First-principles data

| crystal | case | theory | remark | Al doping energy ΔE with uptake of corundum Al2O3 and H2O and release of m-ZrO2 [eV per Al] |
|---|---|---|---|---|
| substrate-free ZrO2 film with a thickness of 6 cation layers, cut parallel to the (111) plane of the polar Pca21 crystal | polar axis c, with 1 × (OH⁻ added on the positive face and H⁺ added on the negative face), doped with 1 Al for Zr and 1 interstitial H per 46 Å² cell, dopants in the middle layers | r²SCAN on r²SCAN+rVV10 geometries | not checked against measurements | 0.970 |